{"formula": "bare Cu(100)", "case": "O atom (in OH; bonded to H, and to 4 Cu of the surface; one of 2 alike) of reacted H2O2 (split into 2 × OH (on Cu)), coverage 0.99 per nm²", "xc": "RPBE ΔSCF on r2SCAN+rVV10 geometries", "remark": "other products may be lower", "core-level O 1s binding energy (from the Fermi level, calibrated to one measured line) [eV]": 531.39}
{"formula": "CH3CH(CH3)OH* → CH3C(CH3)OH* + H* on ethylbenzene-precovered Ru(0001) (1.3 molecules/nm²)", "case": "1.59 nm² cell, PhEt: ethylbenzene", "xc": "rev-vdW-DF2", "remark": "this method missed its lab check on clean surfaces' barriers; the clean surface's cell may differ in width", "energy of the transition state less that on the clean surface, both relative to the gas [eV]": 0.08}
{"formula": "NbN", "sg": "#187", "case": "sodium diffusion via vacancies, Nb-site substitutional–vacancy pair, vacancy also on the Nb site", "xc": "r2SCAN meta-GGA", "remark": "this method missed its lab check; a structure wasn't relaxed in its final electronic state", "activation energy of diffusion at a fixed vacancy concentration [eV]": 2.05}
{"formula": "amorphous InGaO_x (In/Ga = 2/1)", "case": "O atom (neighbours In at 2.08 Å (which has 5 O), In at 2.09 Å (5 O), In at 2.24 Å (6 O); 2.63 Å from the defect) at an O vacancy (charge +2; the missing O was bonded to 2 In and 1 Ga; nearest metals Ga at 2.1 Å, In at 2.3 Å, In at 2.4 Å, In at 3.4 Å and In at 3.6 Å), 1 eV line broadening, absolute energy scale set by the measured peak of ZnO", "xc": "r2SCAN with a full core hole", "remark": "such values missed their lab check; a learned potential made the glass", "onset of the O K-edge absorption (where the cross-section reaches 0.25 Mb) [eV]": 531.01, "centroid of the O K-edge absorption (over 528 to 548 eV) [eV]": 538.04, "peak energy of the O K-edge absorption (1st of 3 peaks) [eV]": 533.2, "peak energy of the O K-edge absorption (2nd of 3 peaks) [eV]": 537.7, "peak energy of the O K-edge absorption (3rd of 3 peaks) [eV]": 543.7}
{"formula": "surface reaction SiH3Cl_ad → SiH3_ad + Cl_ad on Si-terminated WSi2(112) (tetragonal phase) in the presence of 12.9 coadsorbed O per nm²", "case": "simulation cell of 1.24 nm² in the surface plane", "xc": "optB88-vdW//rev-vdW-DF2", "remark": "the same calculation in rev-vdW-DF2 missed its lab check on clean surfaces' barriers; the surface itself rearranges; it may split as it lands; may include a further rebuilding of the surface", "activation barrier from the adsorbed reactant [eV]": 1.60}
{"formula": "IrCl(CO)3 + HI → IrHClI(CO)3 (gas phase, oxidative addition)", "xc": "CCSD(T)//ωB97X-D3(BJ)", "remark": "the same calculation in ωB97M-V missed its lab check on activation energies; its basis overbinds saddles with such heavy atoms, so the barrier is probably too low", "activation enthalpy at 298 K (from separated reactants, singlet path) [kJ/mol]": 18.4}
{"formula": "homogeneous gas-phase protolytic reaction between SiHF2N(CH3)2 and HF producing SiF3N(CH3)2 and H2", "xc": "transition-state theory with Eckart tunneling on ωB97M-V//ωB97X-D3(BJ)", "remark": "this method missed its lab check on rates", "log10 of the rate constant in cm³ molecule⁻¹ s⁻¹ (100 °C, high-pressure limit)": -28.2, "log10 of the rate constant in cm³ molecule⁻¹ s⁻¹ (200 °C, high-pressure limit)": -25.2, "log10 of the rate constant in cm³ molecule⁻¹ s⁻¹ (300 °C, high-pressure limit)": -23.1, "log10 of the rate constant in cm³ molecule⁻¹ s⁻¹ (400 °C, high-pressure limit)": -21.7}
{"formula": "the gas-phase ligand exchange Sn(CH3)Cl + Al(CH3)3 → Sn(CH3)2 + Al(CH3)2Cl", "xc": "ωB97M-V//ωB97X-D3(BJ)", "remark": "not checked against measurements", "reaction enthalpy at 298 K [kJ/mol]": -8.8, "Gibbs energy of reaction at 100 °C and 1 bar [kJ/mol]": -9.5, "Gibbs energy of reaction at 200 °C and 1 bar [kJ/mol]": -9.7, "Gibbs energy of reaction at 300 °C and 1 bar [kJ/mol]": -9.8, "Gibbs energy of reaction at 400 °C and 1 bar [kJ/mol]": -10.0}
{"formula": "HfSiO4", "sg": "#141", "case": "antisite silicon on the hafnium sublattice paired with an yttrium substitutional on hafnium, charge -1, atom: O with 2 Si at 1.63 to 1.72 Å and 1 Y at 2.25 Å, 1.7 Å from the defect", "xc": "r2SCAN ΔSCF", "remark": "such values missed their lab check", "core-level O 1s binding-energy shift (relative to the perfect crystal) [eV]": 0.71, "initial-state part of the O 1s shift (relative to the perfect crystal) [eV]": 0.26, "final-state (screening) part of the O 1s shift (relative to the perfect crystal) [eV]": 0.45}
{"formula": "F/1H-MoS2 (one F atom, pristine free-standing monolayer)", "case": "at its landing site", "xc": "r2SCAN+rVV10", "harmonic wavenumber of the guest with the sheet held still (highest mode) [cm-1]": 303, "harmonic wavenumber of the guest with the sheet held still (2nd highest mode) [cm-1]": 106}
{"formula": "hexagonal La2O3", "sg": "#164", "case": "aluminum substitutional on lanthanum paired with a vacancy on the oxygen sublattice, charge +1, spin 1/2, on the O site with 6 La at a mean 2.73 Å, about Cs symmetry, nucleus: O with 1 Al at 1.80 Å and 3 La at 2.52 to 2.68 Å, 5.4 Å from the atom with the most spin, mean of 2 alike", "xc": "HSE06 hybrid DFT", "principal ¹⁷O hyperfine value (smallest in size) [MHz]": -5.81, "principal ¹⁷O hyperfine value (middle in size) [MHz]": -5.97, "principal ¹⁷O hyperfine value (largest in size) [MHz]": -10.2, "core-polarization part of the isotropic ¹⁷O hyperfine coupling [MHz]": 0.98}
{"formula": "NiSi(010) surface step CH3NCHC(CH2)OH(ad) → CH3NCHC(CH2)O(ad) + H(ad) (Ni/Si-terminated, cell edges b < a < c)", "xc": "RPBE//rev-vdW-DF2", "activation barrier from the adsorbed reactant [eV]": 0.37, "energy of the transition state relative to the gas-phase reactant [eV]": -0.86}